trigonal TiNb₄CN₄ [P3m1]; HSE06 hybrid DFT; computed band gap: 0.00 eV
RbTaF6 [Fm-3m], +2% uniaxial strain along [001], other dimensions held; HSE06 hybrid DFT; computed band gap: 8.79 eV
tetragonal Ag₂CoSnS₄ [I4̄2m]; vdW-DF (remark: doubtful: the gap is so narrow that the bands may be crossed or inverted); computed band gap: 0.02 eV
In4SbAs3 [Pm-3m]; DFT (PBEsol); computed band gap: 0.00 eV
Ti4Ni4In2BiSb [I-4], -1.5% biaxial strain in the (001) plane; GW (G0W0@r2SCAN); computed band gap: 0.73 eV
tetragonal CdZnSi₂P₄ [I4̄]; r2SCAN meta-GGA; computed band gap: 1.71 eV
Mg3ZnO4 [Pmm2]; HSE06 hybrid DFT; computed band gap: 3.58 eV
monoclinic lead zirconate (PbZrO₃) [P2₁/m]; RS-DDH; computed band gap: 4.13 eV